Calculated properties

DFT-r2SCAN run on BaNiIrP₂ [I4̄m2] finished: ρλ figure of merit along the worst transport axis = 27.5 ×10⁻¹⁶ Ω m²
r2SCAN+rVV10 run on PtSe [R3̄m] finished: ρλ figure of merit along the worst transport axis = 16.1 ×10⁻¹⁶ Ω m²
DFT-r2SCAN run on Mg6InBi [P4/mmm] finished: ρλ figure of merit along the worst transport axis = 12.7 ×10⁻¹⁶ Ω m²
DFT-r2SCAN run on Cu₂InSe₂S [Cc] finished: ρλ figure of merit along the worst transport axis = 36.7 ×10⁻¹⁶ Ω m²
DFT-r2SCAN run on Ca₆PdIn₅ [Immm] finished: ρλ figure of merit along the worst transport axis = 15.7 ×10⁻¹⁶ Ω m²
DFT-r2SCAN run on Sr₂Mo₂N₅ [Pmm2] finished: ρλ figure of merit along the worst transport axis = 41.3 ×10⁻¹⁶ Ω m²
DFT-r2SCAN run on Sc₃Pt₂Ga₄ [C2/m] finished: ρλ figure of merit along the worst transport axis = 31.6 ×10⁻¹⁶ Ω m²
DFT-r2SCAN run on Sc₂ZrGaC [P4/mmm] finished: ρλ figure of merit along the worst transport axis = 24.6 ×10⁻¹⁶ Ω m²